Task: estimate the DFT-r2SCAN result for TiMn2O6 (P-31m) (remark: not the ground state).
Answer: ΔHf -2.43 eV per atom